DFT results

According to r2SCAN, MgCdZn2O4 (space group P-42m) has a volume of 12.8 Å³ per atom.

According to PET-OMat-S (machine-learned potential), PbHg4S3Se2 (space group C2/m) has a volume of 23.9 Å³ per atom.